DFT results

1. amorphous In-Ga oxide (In:Ga = 1:5), O atom (bonded to 3 Ga; 3.39 Å from the defect) at interstitial H (charge +1; as a hydroxyl; nearest metals Ga at 2.4 Å, Ga at 2.5 Å, Ga at 2.6 Å, Ga at 2.8 Å and Ga at 3.1 Å): LAK on r2SCAN geometries (remark: such values missed their lab check; a learned potential made the glass; includes a lasting rearrangement of the glass) ¹⁷O quadrupolar coupling constant C_Q 4.40 MHz